[r²SCAN+rVV10] HfP2Se6 in P42/m: calculated energy band gap = 1.39 eV
[hybrid DFT (HSE06)] LaPdSb in F-43m: calculated E_g (direct) = 1.34 eV
[r²SCAN+U] LiNbO3-type lead nickelate: maximum altermagnetic spin splitting = 0.22 eV, average altermagnetic (AM) splitting of opposite-spin bands = 0.037 eV, energy of the lowest non-altermagnetic order relative to the lowest altermagnetic order = 13.0 meV per magnetic atom
[HSE06+D3] MoSbO5 in P-1: calculated E_g (direct) = 2.20 eV, crystal density = 5.71 g cm⁻³
[DFT (r2SCAN)] (311)-oriented Mn2PdSi surface in Fm-3m (remark: perhaps lowered by a distortion): E_surf = 1.62 J/m²
[DFT (r2SCAN)] Mg5I2O12 in R-3: volume per atom = 10.6 Å3/atom
[DFT (r2SCAN)] Lu2MoFe3 in P63/mmc: volume per atom = 16.5 Å3/atom
[DFT (r2SCAN)] Ag3ZnFe3F14 in R-3m: energy gain of the lowest magnetic state found (collinear or noncollinear) over the trial's own order = 10.2 meV per magnetic atom, noncollinear stabilization energy with the crystal structure held fixed = 10.7 meV per magnetic atom, angle between moments on the nearest non-collinearly aligned neighbours = 120 degrees, energy gain of noncollinear order over the lowest collinear state = 10.2 meV per magnetic atom, noncoplanar energy gain ΔE vs. the lowest collinear or coplanar spin arrangement = 0.0 meV per magnetic atom, E_FM − E_min (minimum over collinear and non-collinear orders) = 80 meV per magnetic atom
[r²SCAN+rVV10] Na4AlNH4 in P4/mmm: crystal density = 1.59 g cm⁻³, formation energy ΔE_cp relative to the most competing phases = 318 meV per atom, E_coh per atom = 2.50 eV atom⁻¹
[DFT (r2SCAN)] BaMnSc2S5 in Pnma: total magnetic moment per atom = 0.00 μ_B/atom
[r²SCAN+rVV10] CuAu5Se3 in P1: formation energy = -0.05 eV atom⁻¹
[r²SCAN+U] FeIn2AlO6 in Ibca: shear modulus = 84 GPa, Young's modulus = 218 GPa